Formula & Symmetry & Case & Functional & Calculated band gap [eV] & experimental value \\
\hline
Ge$_2$H$_2$Cl$_4$ & P2$_1$/c, #14 & - & GW (G0W0 from r²SCAN) & 6.97 & - \\
BiIn$_4$S$_3$ & I4/mmm, #139 & P = 6 GPa & DFT (LDA) & 0.00 & - \\
Cu$_2$BaSi & R3m, #160 & - & DFT (r2SCAN) & 0.00 & - \\
Sc6Zn6SnPb2 & C2/m & - & hybrid DFT (HSE06) & 0.00 & - \\
BiScSrBaO$_6$ & R3, #146 & - & DD-r²SCANH & 4.41 & - \\
MgCdRh8Zn4Sn2 & I4/mmm & on the lattice of MgCdRh8Zn4Ge2 & HISS & 0.00 & - \\
Cs2HfBr5I & I4mm & +2% biaxial strain in the (110) plane, other dimensions held & sX-LDA & 3.34 & - \\
C$_{10}$H$_8$BCl$_2$N$_2$ & P$\bar{1}$, #2 & P = 4 GPa & HSE06+D3 & 0.38 & - \\
Zn$_5$Hg$_2$S$_7$ & I$\bar{4}$m2, #119 & - & hybrid DFT (HSE06) & 1.74 & - \\
chalcopyrite InAgSe$_2$ & I$\bar{4}$2d, #122 & +2.4% strain along [001], no Poisson relaxation & evGW0@r²SCAN & 0.70 & unstrained InAgSe2 (chalcopyrite, I-42d): band gap = 1.24 eV (direct) \\
NbW3Se5Te3 & P3m1 & -1.5% uniaxial strain along [0001] & hybrid DFT (HSE06) & 0.00 & - \\
MoV$_2$Se$_8$ & Cmm2, #35 & - & PBEsol+DMFT & 0.00 & - \\
Ba$_2$PH & P4/nmm, #129 & fixed Ba$_2$AsH cell & GW (G0W0 from HSE06) & 1.75 & - \\
SO$_2$ & Aea2, #41 & -1% strain applied along the [010] axis & evGW0@r²SCAN & 7.46 & - \\
Pd$_3$SrGe & Imma, #74 & - & hybrid DFT (HSE06) & 0.00 & - \\
MoCo2Ni & P4/mmm & - & DFT (LDA) & 0.00 & - \\
BaMgZnGa2 & I-4m2 & - & vdW-DF-cx & 0.00 & - \\
C$_2$HCl$_5$ & Pnma, #62 & +1.6% strain applied along the [001] axis & SCAN0 & 7.19 & - \\
Al$_2$Ga$_2$InP$_5$ & I$\bar{4}$m2, #119 & -1.5% equibiaxial strain in (001) & hybrid DFT (HSE06) & 2.05 & - \\
SnCN$_2$ & R$\bar{3}$m, #166 & fixed ZnCN$_2$ cell & vdW-DF3-opt1 & 0.00 & - \\
ordered Hf$_{0.25}$Zr$_{0.75}$O$_2$ & P422, #89 & - & DD-PBE0+SOC & 5.75 & - \\
As$_2$S$_2$Se & R3m, #160 & - & PBEsol+D3 & 0.63 & As2S2Se (amorphous): optical gap = 1.79 eV (298 K, photon energy where absorption coefficient is about 8 cm-1, optical transmission) \\
Cs2BaSrTe2F2 & P4mm & - & DFT (PBEsol) & 1.18 & - \\
Hg$_3$SeTe$_2$ & I$\bar{4}$m2, #119 & P = 2 GPa & B3LYP & 0.26 & - \\